Calculated properties

bare W(110), reaction Ru(EtCp)2 → C14H17Ru* + H* (by C-H scission; Ru(EtCp)2 = bis(ethylcyclopentadienyl)ruthenium) at a full inhibitor layer of (dimethylamino)trimethylsilane (bound by SiMe3(NMe2) → SiC5H14N* + ½ H2; 2.0 per nm²), less one molecule per cell,, 1.48 nm² cell, gas at 10 Pa; transition-state theory on rev-vdW-DF2//r2SCAN+rVV10 (remark: not checked against measurements; other bonds change too; with estimated vibrations); log10 of net reaction events per site per second at 150 °C, disregarding competing reactions: 4.2; log10 of net reaction events per site per second at 250 °C, disregarding competing reactions: 4.1; log10 of net reaction events per site per second at 350 °C, disregarding competing reactions: 4.1